Calculated properties

Q: What does r²SCAN+rVV10 give for Fr₂TcBr₆ (Fm3̄m, #225)?
A: The effective mass of electrons is 2.80 mₑ.

Task: estimate the r²SCAN+rVV10 result for MgAs₂Te₄ (R3̄m, #166).
Answer: effective mass of electrons 0.21 mₑ

Q: What does r²SCAN+rVV10 give for PbC₁₂N₄H₁₀Br₂ (P1̄, #2)?
A: The effective mass of electrons is 2.90 mₑ.

Q: What does r²SCAN give for NaAcFeH₆ (P3m1, #156)?
A: The effective mass of electrons is 1.10 mₑ.

Q: What does r²SCAN give for Ba2In2O5 (Pmm2)?
A: The effective mass of electrons is 0.29 mₑ.

Task: estimate the r²SCAN+rVV10 result for Cs2PdSeS (Imm2).
Answer: effective mass of electrons 1.60 mₑ

Q: What does r²SCAN+U give for AgNiRuF6 (P-31c)?
A: The effective mass of electrons is 31.00 mₑ.

Q: What does r²SCAN give for Nd₃RuO₇ (Amm2, #38)?
A: The effective mass of electrons is 2.40 mₑ.

Task: estimate the r²SCAN result for Sc₃AlC₃ (Pnma, #62).
Answer: effective mass of electrons 0.31 mₑ

Task: estimate the r²SCAN result for NaLi₂US₄ (I4̄m2, #119).
Answer: effective mass of electrons 6.10 mₑ

Q: What does r²SCAN give for La3NbO4Se2F2 (Pnma)?
A: The effective mass of electrons is 2.30 mₑ.

Q: What does r²SCAN give for zinc hydroxide fluoride (Pnma, #62)?
A: The effective mass of electrons is 0.41 mₑ.

Q: What does r²SCAN+rVV10 give for (NH4)2C4O4 (P21/c)?
A: The effective mass of electrons is 5.80 mₑ.

Task: estimate the r²SCAN+rVV10 result for Rb₃Sc₃TiSe₈ (R3̄m, #166).
Answer: effective mass of electrons 1.70 mₑ

Q: What does r²SCAN give for lanthanum orthoantimonate (C2/c, #15)?
A: The effective mass of electrons is 0.49 mₑ.

Q: What does r²SCAN+rVV10 give for Li₂SmHoTe₄ (P2/m, #10)?
A: The effective mass of electrons is 0.41 mₑ.

Task: estimate the r²SCAN+U+rVV10 result for Tl₂InCrCl₆ (R3̄, #148).
Answer: effective mass of electrons 2.80 mₑ

Task: estimate the r²SCAN result for MgIrTlH₆ (P312, #149).
Answer: effective mass of electrons 0.49 mₑ

Q: What does r²SCAN give for SrBiGaO4 (Cmcm)?
A: The effective mass of electrons is 0.76 mₑ.

Q: What does r²SCAN give for Ba₈Sr₃CaW₄O₂₄ (P1̄, #2)?
A: The effective mass of electrons is 0.91 mₑ.

Task: estimate the r²SCAN result for YTiNbO6 (P-31c).
Answer: effective mass of electrons 4.80 mₑ

Task: estimate the r²SCAN+rVV10 result for Cd₂PtBr₈ (C2/m, #12).
Answer: effective mass of electrons 6.40 mₑ

Task: estimate the r²SCAN+U result for Ca2ErUO6 (R3).
Answer: effective mass of electrons 6.50 mₑ

Q: What does r²SCAN+rVV10 give for SbS2 (C2/m)?
A: The effective mass of electrons is 0.38 mₑ.

Q: What does r²SCAN give for K₄Y₃ScO₈ (R3̄m, #166)?
A: The effective mass of electrons is 0.85 mₑ.

Task: estimate the r²SCAN+rVV10 result for Cs₄Ga₂S₅ (P1̄, #2).
Answer: effective mass of electrons 1.10 mₑ

Task: estimate the r²SCAN+rVV10 result for K₂SrMgCl₆ (P2₁/c, #14).
Answer: effective mass of electrons 0.41 mₑ

Q: What does r²SCAN+U give for Ba₄Mn₃ThO₁₂ (R3̄m, #166)?
A: The effective mass of electrons is 27.00 mₑ.

Q: What does r²SCAN give for Li₄ScPu₃Se₈ (R3̄m, #166)?
A: The effective mass of electrons is 6.90 mₑ.

Q: What does r²SCAN give for BaGeB₂Se₆ (P1, #1)?
A: The effective mass of electrons is 1.70 mₑ.

Task: estimate the r²SCAN+rVV10 result for MgCd5P2Cl6 (P-3m1).
Answer: effective mass of electrons 0.30 mₑ

Q: What does r²SCAN+rVV10 give for CsRb₂ScCl₆ (P2₁/c, #14)?
A: The effective mass of electrons is 8.50 mₑ.